Calculated properties

optB88-vdW//rev-vdW-DF2 run on SiOH* → OH* + Si* on Ru(0001) (remark: not checked against measurements) finished: reaction energy (each species adsorbed separately) = 0.79 eV
RPBE//rev-vdW-DF2 run on reaction Sc(Me-amd)2* + H* → Sc(Me-amd)* + HMe-amd* on Al/Sc-terminated Al3Sc(111), HMe-amd: N,N'-dimethylacetamidine, Me-amd: N,N'-dimethylacetamidinate (remark: this method puts whole depositions too far uphill) finished: reaction energy (each species adsorbed separately) = 1.33 eV
optB88-vdW//r²SCAN+rVV10 run on amorphous TiO2 with 4.1 OH per 100 Å² of surface, reaction [C4H9S]* + Ti(NMe2)4 → NMe2* + [C4H9S]Ti(NMe2)3 (Ti(NMe2)4 = tetrakis(dimethylamido)titanium) at a full inhibitor layer of butanethiol (bound by BuSH + OH* → C4H9S* + H2O; 2.7 per nm²), in-plane cell area 1.46 nm² (remark: not checked against measurements; one patch of a glass that a learned potential made) finished: reaction energy (from the separated reactants to the separated products) = 0.37 eV
RPBE//rev-vdW-DF2 run on reaction Ti(N(CH3)2)2(C2H4)Cl* → Ti(N(CH3)2)2Cl* + C2H4* on Al-terminated Al3Ti(110) (remark: this method puts whole depositions too far uphill) finished: reaction energy (each species adsorbed separately) = -0.33 eV
optB88-vdW//rev-vdW-DF2 run on reaction W((CH3)3CN)2(N(CH3)2)2* → W((CH3)3CN)(N(CH3)2)2* + (CH3)3CN* on Si-terminated tetragonal WSi2(112) (remark: this method puts whole depositions too far uphill) finished: reaction energy (each species adsorbed separately) = -1.37 eV
r²SCAN+rVV10 run on Si(100)-(2×1):Cl with one Cl on each dimer atom, etch step (*Si)SiCl3 + *Si-Cl → *Si-*Si + SiCl4(g), where the two that stay were already bonded before the step (SiCl4 leaving, with a neighbour's Cl; once the site has reacted with 2 HCl), 1.18 nm² slab cell (remark: not checked against measurements; includes the strain of a crowded layer) finished: reaction energy (to the adsorbed products, before desorption) = 0.76 eV
rev-vdW-DF2 run on step in which adsorbed N2H4 and adsorbed F react to give adsorbed NH2NH and adsorbed HF on Ir(111) (remark: not checked against measurements) finished: reaction energy (each species adsorbed separately) = -0.25 eV
RPBE//rev-vdW-DF2 run on step in which adsorbed CH3N(CH3)CH2C(CH2)O and adsorbed O react to give adsorbed CH3N(CH3)CHC(CH2)O and adsorbed OH on Cu(111) (remark: not checked against measurements) finished: reaction energy (each species adsorbed separately) = -0.29 eV